amorphous Ga2O3, Ga atom (bonded to 4 O; 2.50 Å from the defect) at interstitial H (charge +1; as a hydroxyl; nearest metals Ga at 2.5 Å, Ga at 2.5 Å, Ga at 2.7 Å, Ga at 2.9 Å and Ga at 3.1 Å) by DFT-r2SCAN (remark: not checked against measurements; a learned potential made the glass; without the cell's charged background, about 0.2 eV higher per unit of positive charge; with the core hole its sign may differ) -> initial-state chemical shift of the Ga 1s binding energy from its mean in the defect-free film 0.61 eV, initial-state Ga 1s core-level binding energy shift relative to the same atom in the defect-free structure 0.43 eV
amorphous In-Ga-Zn oxide (In:Ga:Zn = 1:4:1), Ga atom (bonded to 5 O; 2.41 Å from the defect) at interstitial H (charge -1; as a hydroxyl; nearest metals Ga at 2.4 Å, Ga at 2.6 Å, Zn at 2.7 Å, Ga at 2.8 Å and In at 3.0 Å) by DFT-r2SCAN (remark: not checked against measurements; a learned potential made the glass; it may ionize in a larger cell; metals trap two of the electrons, and in HSE06 such forms are almost never as stable as charge +1; without the cell's charged background, about 0.2 eV higher per unit of positive charge; with the core hole its sign may differ) -> initial-state chemical shift of the Ga 1s binding energy from its mean in the defect-free film 0.11 eV, initial-state Ga 1s core-level binding energy shift relative to the same atom in the defect-free structure -0.01 eV
amorphous indium gallium oxide with an atomic In:Ga ratio of 1:5, Ga atom (bonded to 6 O; 3.16 Å from the defect) at interstitial H (charge -1; as H on metal; nearest metals Ga at 1.5 Å, In at 2.2 Å, Ga at 2.7 Å, Ga at 3.1 Å and Ga at 3.2 Å) by DFT-r2SCAN (remark: not checked against measurements; a learned potential made the glass; usually not the lowest form at this charge; without the cell's charged background, about 0.2 eV higher per unit of positive charge; with the core hole its sign may differ) -> initial-state chemical shift of the Ga 1s binding energy from its mean in the defect-free film -0.26 eV, initial-state Ga 1s core-level binding energy shift relative to the same atom in the defect-free structure 0.01 eV
amorphous gallium zinc oxide with an atomic Ga:Zn ratio of 5:1, Ga atom (bonded to 4 O; to 5 O without the defect; 3.78 Å from the defect) at an O vacancy holding one H (charge -1; as H on metal; the missing O was bonded to 3 Ga and 1 Zn; nearest metals Ga at 1.6 Å, Ga at 1.7 Å, Ga at 2.3 Å, Zn at 2.6 Å and Ga at 3.4 Å) by DFT-r2SCAN (remark: not checked against measurements; a learned potential made the glass; metals trap two of the electrons; without the cell's charged background, about 0.2 eV higher per unit of positive charge; with the core hole its sign may differ) -> initial-state chemical shift of the Ga 1s binding energy from its mean in the defect-free film 0.22 eV, initial-state Ga 1s core-level binding energy shift relative to the same atom in the defect-free structure 0.11 eV
a-InGaZnO (In:Ga:Zn = 2:3:1), Ga atom (bonded to 4 O; 3.09 Å from the defect) at an O vacancy with one H 2.6 Å away (charge -1; as H on metal; the missing O was bonded to 3 In; the metals nearest to the vacant site are In at 1.5 Å, In at 2.0 Å, In at 2.3 Å, Ga at 3.1 Å and Zn at 3.2 Å) by DFT-r2SCAN (remark: not checked against measurements; a learned potential made the glass; metals trap two of the electrons, and in HSE06 such forms are almost never as stable as charge +1; without the cell's charged background, about 0.2 eV higher per unit of positive charge; with the core hole its sign may differ) -> initial-state chemical shift of the Ga 1s binding energy from its mean in the defect-free film -0.61 eV, initial-state Ga 1s core-level binding energy shift relative to the same atom in the defect-free structure 0.05 eV
amorphous indium gallium oxide with an atomic In:Ga ratio of 1:1, Ga atom (bonded to 4 O; 2.56 Å from the defect) at interstitial H (charge -1; as a hydroxyl; nearest metals Ga at 2.3 Å, Ga at 2.6 Å, In at 2.6 Å, Ga at 2.7 Å and In at 2.7 Å) by DFT-r2SCAN (remark: not checked against measurements; a learned potential made the glass; metals trap two of the electrons, and in HSE06 such forms are almost never as stable as charge +1; includes a lasting rearrangement of the glass; without the cell's charged background, about 0.2 eV higher per unit of positive charge; with the core hole its sign may differ) -> initial-state chemical shift of the Ga 1s binding energy from its mean in the defect-free film -0.04 eV, initial-state Ga 1s core-level binding energy shift relative to the same atom in the defect-free structure 0.05 eV
amorphous In-Ga-Zn oxide (In:Ga:Zn = 3:1:1), Ga atom (bonded to 5 O; 3.27 Å from the defect) at interstitial H (charge -1; as H on metal; nearest metals Zn at 1.7 Å, In at 1.8 Å, Zn at 2.8 Å, Ga at 3.1 Å and In at 3.2 Å) by DFT-r2SCAN (remark: not checked against measurements; a learned potential made the glass; usually not the lowest form at this charge; without the cell's charged background, about 0.2 eV higher per unit of positive charge; with the core hole its sign may differ) -> initial-state chemical shift of the Ga 1s binding energy from its mean in the defect-free film -0.04 eV, initial-state Ga 1s core-level binding energy shift relative to the same atom in the defect-free structure -0.09 eV
amorphous gallium zinc oxide with an atomic Ga:Zn ratio of 1:1, Ga atom (bonded to 4 O; 3.84 Å from the defect) at an O vacancy holding one H (charge +1; as H on metal; the missing O was bonded to 1 Ga and 2 Zn; nearest metals Ga at 1.7 Å, Zn at 2.0 Å, Zn at 2.2 Å, Zn at 2.9 Å and Zn at 3.8 Å) by DFT-r2SCAN (remark: not checked against measurements; a learned potential made the glass; without the cell's charged background, about 0.2 eV higher per unit of positive charge; with the core hole its sign may differ) -> initial-state chemical shift of the Ga 1s binding energy from its mean in the defect-free film 0.40 eV, initial-state Ga 1s core-level binding energy shift relative to the same atom in the defect-free structure 0.16 eV
a-InGaZnO (In:Ga:Zn = 1:3:6), Ga atom (bonded to 4 O; 3.49 Å from the defect) at an O vacancy (charge +2; the missing O was bonded to 1 Ga and 3 Zn; nearest metals Zn at 2.3 Å, Zn at 2.5 Å, Zn at 2.6 Å, Ga at 2.8 Å and Zn at 3.2 Å) by DFT-r2SCAN (remark: not checked against measurements; a learned potential made the glass; includes a lasting rearrangement of the glass; without the cell's charged background, about 0.2 eV higher per unit of positive charge; with the core hole its sign may differ) -> initial-state chemical shift of the Ga 1s binding energy from its mean in the defect-free film -0.04 eV, initial-state Ga 1s core-level binding energy shift relative to the same atom in the defect-free structure 0.10 eV
amorphous gallium zinc oxide with an atomic Ga:Zn ratio of 2:1, Ga atom (bonded to 5 O; 3.97 Å from the defect) at an O vacancy holding two H (charge 0; as two H on metals; the missing O was bonded to 2 Ga and 1 Zn; nearest metals Ga at 1.7 Å, Ga at 1.9 Å, Zn at 2.0 Å, Zn at 3.0 Å and Ga at 3.1 Å) by DFT-r2SCAN (remark: not checked against measurements; a learned potential made the glass; with the core hole its sign may differ) -> initial-state chemical shift of the Ga 1s binding energy from its mean in the defect-free film -0.09 eV, initial-state Ga 1s core-level binding energy shift relative to the same atom in the defect-free structure -0.06 eV
amorphous indium gallium oxide with an atomic In:Ga ratio of 1:2, Ga atom (bonded to 4 O; 2.98 Å from the defect) at interstitial H (charge +1; as a hydroxyl; nearest metals Ga at 2.3 Å, Ga at 2.4 Å, In at 2.5 Å, Ga at 3.0 Å and In at 3.0 Å) by DFT-r2SCAN (remark: not checked against measurements; a learned potential made the glass; without the cell's charged background, about 0.2 eV higher per unit of positive charge; with the core hole its sign may differ) -> initial-state chemical shift of the Ga 1s binding energy from its mean in the defect-free film 0.04 eV, initial-state Ga 1s core-level binding energy shift relative to the same atom in the defect-free structure 0.03 eV
a-InGaZnO4 (cooling rate 270 K/ps), Ga atom (bonded to 4 O; 3.42 Å from the defect) at an O vacancy with one H 2.1 Å away (charge -1; as H on metal; the missing O was bonded to 1 Ga and 3 Zn; the metals nearest to the vacant site are Ga at 1.7 Å, Zn at 1.8 Å, Zn at 2.0 Å, Zn at 2.6 Å and Zn at 2.7 Å) by DFT-r2SCAN (remark: not checked against measurements; a learned potential made the glass; it may ionize in a larger cell; metals trap two of the electrons, and in HSE06 such forms are almost never as stable as charge +1; includes a lasting rearrangement of the glass; without the cell's charged background, about 0.2 eV higher per unit of positive charge; with the core hole its sign may differ) -> initial-state chemical shift of the Ga 1s binding energy from its mean in the defect-free film 0.19 eV, initial-state Ga 1s core-level binding energy shift relative to the same atom in the defect-free structure 0.12 eV
a-InGaZnO (In:Ga:Zn = 2:1:3), Ga atom (bonded to 4 O; 3.73 Å from the defect) at an O vacancy (charge 0; the missing O was bonded to 2 In and 2 Zn; nearest metals In at 1.6 Å, Zn at 1.8 Å, In at 2.3 Å, Zn at 2.5 Å and Zn at 3.4 Å) by DFT-r2SCAN (remark: not checked against measurements; a learned potential made the glass; with the core hole its sign may differ) -> initial-state chemical shift of the Ga 1s binding energy from its mean in the defect-free film -0.05 eV, initial-state Ga 1s core-level binding energy shift relative to the same atom in the defect-free structure -0.27 eV
amorphous Ga-Zn oxide (Ga:Zn = 1:2), Ga atom (bonded to 4 O; to 5 O without the defect; 2.42 Å from the defect) at an O vacancy (charge 0; the missing O was bonded to 3 Ga; nearest metals Ga at 1.4 Å, Ga at 1.7 Å, Ga at 2.4 Å, Zn at 3.4 Å and Zn at 3.7 Å) by DFT-r2SCAN (remark: not checked against measurements; a learned potential made the glass; includes a lasting rearrangement of the glass; with the core hole its sign may differ) -> initial-state chemical shift of the Ga 1s binding energy from its mean in the defect-free film 0.41 eV, initial-state Ga 1s core-level binding energy shift relative to the same atom in the defect-free structure -0.03 eV
a-InGaZnO (In:Ga:Zn = 1:2:1), Ga atom (neighbours O at 1.89, 1.95, 1.99 and 2.00 Å; H at 1.61 Å; nearest metal Zn at 3.04 Å; 1.61 Å from the defect) at interstitial H (charge -1; as H on metal; nearest metals Ga at 1.6 Å, Ga at 2.7 Å, Zn at 2.7 Å, Zn at 3.0 Å and Zn at 3.3 Å) by DFT-r2SCAN (remark: not checked against measurements; a learned potential made the glass; usually not the lowest form at this charge; without the cell's charged background, about 0.2 eV higher per unit of positive charge; with the core hole its sign may differ) -> initial-state chemical shift of the Ga 1s binding energy from its mean in the defect-free film -0.54 eV, initial-state Ga 1s core-level binding energy shift relative to the same atom in the defect-free structure -0.64 eV
amorphous In-Ga-Zn oxide (In:Ga:Zn = 4:1:1), Ga atom (bonded to 4 O; 2.29 Å from the defect) at an O vacancy (charge +2; the missing O was bonded to 2 In, 1 Ga and 1 Zn; nearest metals Zn at 2.2 Å, Ga at 2.3 Å, In at 2.5 Å, In at 2.5 Å and Ga at 3.2 Å) by DFT-r2SCAN (remark: not checked against measurements; a learned potential made the glass; includes a lasting rearrangement of the glass; without the cell's charged background, about 0.2 eV higher per unit of positive charge; with the core hole its sign may differ) -> initial-state chemical shift of the Ga 1s binding energy from its mean in the defect-free film -0.09 eV, initial-state Ga 1s core-level binding energy shift relative to the same atom in the defect-free structure -0.02 eV
a-InGaZnO (In:Ga:Zn = 2:1:2), Ga atom (with a share of the trapped electrons; neighbours O at 1.88, 1.89 and 1.95 Å; nearest metal Zn at 2.46 Å; 1.91 Å from the defect) at an O vacancy (charge 0; the missing O was bonded to 1 Ga and 3 Zn; nearest metals Zn at 1.2 Å, Ga at 1.9 Å, Zn at 2.3 Å, Zn at 2.6 Å and Zn at 3.6 Å) by DFT-r2SCAN (remark: not checked against measurements; a learned potential made the glass; with the core hole its sign may differ) -> initial-state chemical shift of the Ga 1s binding energy from its mean in the defect-free film -0.11 eV, initial-state Ga 1s core-level binding energy shift relative to the same atom in the defect-free structure 0.01 eV
a-InGaZnO (In:Ga:Zn = 1:3:2), Ga atom (neighbours O at 1.81, 1.89, 1.89, 1.92 and 2.35 Å; nearest metal Zn at 2.76 Å), defect-free quenched configuration #6 by DFT-r2SCAN (remark: not checked against measurements; a learned potential made the glass) -> initial-state chemical shift of the Ga 1s binding energy from its mean in the defect-free film -0.30 eV